C on B's site beside P on N's site in free-standing monolayer h-BN | HSE06 (remark: such sites, shapes and spins missed their lab check) | shortest C–N interatomic distance at charge 0 1.41 Å | Q_B(C) at q = 0 0.19 e | shortest P–C interatomic distance at charge 0 1.79 Å | Q_B(P) at q = 0 0.19 e | spin magnetic moment per supercell, charge state -1 0.0 μ_B | shortest C–N interatomic distance at charge -1 1.45 Å
orthorhombic Ta3N5 (Cmcm), interstitial C | HSE06 | distance between C and its nearest neighbor N in the +4 charge state 1.35 Å | distance between C and its nearest neighbor N in the +2 charge state 1.34 Å | distance between C and its nearest neighbor N in the -2 charge state 1.50 Å
monoclinic ScAl7N8 (Cm), C on the Al site, an ordered alloy, on the 2a site with 4 N neighbours at a mean 1.91 Å | r2SCAN (remark: this charge state isn't settled) | distance between C and its nearest neighbor N in the -3 charge state 1.31 Å | magnitude of the C displacement from its lattice site for defect charge -3 1.50 Å
monoclinic Al7BN8 (Cm), C on the B site, an ordered alloy | DD-RSH-CAM | distance between C and its nearest neighbor N in the +1 charge state 1.40 Å | magnitude of the C displacement from its lattice site for defect charge +1 0.54 Å | distance between C and its nearest neighbor N in the 0 charge state 1.48 Å | magnitude of the C displacement from its lattice site for defect charge 0 0.46 Å | distance between C and its nearest neighbor N in the -1 charge state 1.54 Å | magnitude of the C displacement from its lattice site for defect charge -1 0.96 Å